{"formula": "bare Ru(10-10)", "case": "full inhibitor layer of aniline (bound by aniline → C6H6N* + ½ H2), 0.92 nm² cell, 3.3 molecules per nm²", "xc": "r2SCAN+rVV10", "remark": "this form may be reached only by further steps", "E_vac − EF [eV]": 3.46}
{"formula": "bare W(110) surface", "case": "full inhibitor layer of (dimethylamino)dimethyl(3,3,3-trifluoropropyl)silane (bound by SiMe2(C2H4CF3)(NMe2) → SiC6H13NF3* + CH3*), 1.48 nm² periodic slab, molecular surface concentration 1.3 nm⁻²", "xc": "r2SCAN+rVV10", "remark": "this form may be reached only by further steps", "E_vac − EF [eV]": 3.99}
{"formula": "clean TiN(100)", "case": "full inhibitor layer of octylphosphonic acid (bound by OctPO3H2 → PC8H18O3* + ½ H2), 1.78 nm² periodic slab, molecular surface concentration 5.0 nm⁻²", "xc": "r2SCAN+rVV10", "remark": "its electronic state is in doubt; the layer may not be full", "E_vac − EF [eV]": 3.12}
{"formula": "bare Rh(111) surface", "case": "full inhibitor layer of aniline (bound by aniline → C6H6N* + ½ H2), 0.99 nm² periodic slab, molecular surface concentration 3.0 nm⁻²", "xc": "r2SCAN+rVV10", "E_vac − EF [eV]": 3.72}